Computed values

## barium iron tungsten oxide (Ba2FeWO6) in Fm-3m, +2% biaxial strain parallel to (001)
GGA-PBE results
magnetic moment: 0.40 μ_B/atom

## VNBr in P-3m1, in the TaNBr lattice
PBE+D3(BJ) results
magnetic moment: 0.32 μ_B/atom

## CeRu2Si2 in I4/mmm
DFT-LDA results
magnetic moment: 0.00 μ_B/atom

## iron nickel boride (FeNiB2) in Amm2, -1.5% biaxial strain parallel to (001)
GGA-PBE results
magnetic moment: 0.33 μ_B/atom